DFT results

compound & symmetry & case & functional & remark & result \\
\hline
beta-Ge$_{3}$N$_{4}$ & - & Mn$_\text{Ge}$ center, substitution level 1/18 & r2SCAN+rVV10 & - & net spin moment of the cell 3 μB; largest spin moment on one atom 2.493 μB \\
RbKPb$_{2}$I$_{6}$ & R3 & neutral K$_\text{i}$ center, 30-atom supercell & rMS-RPBEl & doubtful & net spin moment of the cell 0.334 μB; largest spin moment on one atom 0.028 μB \\
Y$_{3}$AlO & R$\bar{3}$m & Fe$_\text{Al}$ center, substitution level 1/7 & DFT-HSE06 & doubtful & net spin moment of the cell 1.789 μB \\
Rb$_{3}$LuF$_{6}$ & C2/m & O$_\text{F}$ center (3-fold site), substitution level 1/18 & r2SCAN+D3(BJ)-ATM & - & net spin moment of the cell 1 μB; largest spin moment on one atom 0.882 μB \\
Cd2SnBr6 & C2/m & neutral Br vacancy (next to 1 Cd and 2 Sn), 36-atom cell & rVV10 & - & net spin moment of the cell 1 μB; largest spin moment on one atom 0.203 μB \\
CdZn$_{5}$SSe$_{5}$ & P3m1 & neutral V$_\text{Zn}$ center (site 5 of 5), 36-atom supercell & DFT-PBEsol & doubtful: the moment doesn't fit the electron count, so bands are partly filled on this k-mesh & net spin moment of the cell 0.522 μB; largest spin moment on one atom 0.057 μB \\
Ga2Al4N3P3 & Cm & neutral Al vacancy (site 4 of 4), 48-atom cell & DFT (LDA) & doubtful & net spin moment of the cell 0.000 μB; largest spin moment on one atom 0.000 μB \\
Cd$_{4}$HgZnS$_{6}$ & P3m1 & neutral V$_\text{Cd}$ center (site 4 of 4), 36-atom supercell & DD-r2SCANH & doubtful & net spin moment of the cell 0.500 μB; largest spin moment on one atom 0.113 μB \\
Ga3AsSb2 & Pmm2 & neutral Sb vacancy (site 2 of 3), 24-atom cell & r2SCAN+rVV10 & doubtful: the moment doesn't fit the electron count, so bands are partly filled on this k-mesh & net spin moment of the cell 0.746 μB; largest spin moment on one atom 0.085 μB \\
MnCl2Br2 & P-1 & neutral Cl vacancy, 30-atom cell & GAM & - & net spin moment of the cell 19 μB; largest spin moment on one atom 3.908 μB \\
GaAl$_{5}$P$_{4}$As$_{2}$ & P3m1 & Zn$_\text{Al}$ center (site 1 of 5), 5% Zn substitution & MN15 & doubtful & net spin moment of the cell 0.000 μB; largest spin moment on one atom 0.000 μB \\
2H-SnS$_{2}$ & P$\bar{3}$m1 & B$_\text{Sn}$ center, substitution level 1/9 & r2SCAN+D3(BJ) & - & net spin moment of the cell 1 μB; largest spin moment on one atom 0.261 μB \\
SnGe$_{11}$Si$_{2}$ & Cm & neutral V$_\text{Ge}$ center (site 9 of 11), 42-atom supercell & DFT-PBEsol & doubtful & net spin moment of the cell 0.198 μB; largest spin moment on one atom 0.029 μB \\
rhombohedral BaTiO$_{3}$ & R3m & Cr$_\text{Ti}$ center, 11.1% Cr substitution & r2SCAN+rVV10 & - & net spin moment of the cell 2 μB; largest spin moment on one atom 1.794 μB \\
InGa$_{3}$Al$_{3}$As$_{7}$ & R3m & neutral As$_\text{Al}$ center (site 3 of 3), 42-atom supercell & DFT-PBEsol & doubtful: it relaxed to a cell whose proportions differ from the given one's by over 8% & net spin moment of the cell 0.091 μB; largest spin moment on one atom 0.011 μB \\
SnGe3O8 & C2 & B substituting for Ge (site 2 of 2), 1 in 6 & MVS & - & net spin moment of the cell 1.002 μB; largest spin moment on one atom 0.361 μB \\